Calculations on one impact of a neutral 25 eV Ar atom on two-dimensional MoS₂ monolayer (perpendicular impact on a slab at 0 K, lateral offsets of 1.44 and 1.89 Å from two uppermost S atoms, depth positive below the highest host atom and negative above) with r2SCAN molecular dynamics (remark: one trajectory, not a mean) yield an instantaneous projectile kinetic energy (t = 1.2 fs) of 25.02 eV, an instantaneous projectile kinetic energy (t = 7.1 fs) of 24.91 eV, an instantaneous projectile kinetic energy (t = 13.1 fs) of 24.05 eV, an instantaneous projectile kinetic energy (t = 19.2 fs) of 20.55 eV, an instantaneous projectile kinetic energy (t = 26.3 fs) of 13.08 eV and an instantaneous projectile kinetic energy (t = 38.3 fs) of 4.52 eV.
With r2SCAN molecular dynamics, we obtain for one impact of a neutral 14.3 eV Xe atom on Pt(111) without adsorbates (θi = 45° from the normal, impact parameters b1 = 1.17 Å and b2 = 1.94 Å (both top-layer Pt), Ts = 0 K, depth = 0 at the topmost host atom, negative above) (remark: one trajectory, not a mean) an instantaneous projectile kinetic energy (t = 84.3 fs) of 7.05 eV, an instantaneous projectile kinetic energy (t = 92.6 fs) of 5.87 eV, an instantaneous projectile kinetic energy (t = 134.2 fs) of 7.28 eV, an instantaneous projectile kinetic energy (t = 173.5 fs) of 7.55 eV, an instantaneous projectile kinetic energy (t = 232 fs) of 7.54 eV and an instantaneous projectile kinetic energy (t = 271.1 fs) of 7.49 eV.
Calculations on one impact of a neutral 25 eV Ar atom on H/Si(100)-(2×1) (two H per dimer, one on each atom) (incident along the normal, aimed at a point 0.1 Å from the middle of the widest gap between the top atoms, on a line that passes 1.91 Å from Si 1.2 Å below the top and 0.15 Å from Si 2.5 Å below the top, slab at 0 K, depths below the host's highest atom, negative above it) with r2SCAN molecular dynamics (remark: one trajectory, not a mean) yield an instantaneous projectile kinetic energy (t = 1.2 fs) of 25.02 eV, an instantaneous projectile kinetic energy (t = 7.1 fs) of 24.97 eV, an instantaneous projectile kinetic energy (t = 13 fs) of 24.83 eV, an instantaneous projectile kinetic energy (t = 19 fs) of 24.28 eV, an instantaneous projectile kinetic energy (t = 25.1 fs) of 22.22 eV and an instantaneous projectile kinetic energy (t = 31.6 fs) of 16.84 eV.
With r2SCAN molecular dynamics, we obtain for one impact of a neutral 8 eV He atom on W(100) without adsorbates (perpendicular impact on a slab at 0 K, lateral offsets of 1.65 and 1.80 Å from two uppermost W atoms, depth positive below the highest host atom and negative above) (remark: one trajectory, not a mean) an instantaneous projectile kinetic energy (t = 0.7 fs) of 7.93 eV, an instantaneous projectile kinetic energy (t = 4 fs) of 7.74 eV, an instantaneous projectile kinetic energy (t = 7.4 fs) of 7.28 eV, an instantaneous projectile kinetic energy (t = 11 fs) of 6.25 eV, an instantaneous projectile kinetic energy (t = 15 fs) of 4.16 eV and an instantaneous projectile kinetic energy (t = 21.4 fs) of 0.54 eV.